Calculations on a (110)-oriented PdCo₅ surface in P4/mmm, tetragonal (5.4 Å film) with AM05 yield a DOS within ~0.2 eV of EF of 1.475 states/eV per atom and a highest spin magnetic moment among all atomic sites of 1.929 μ_B.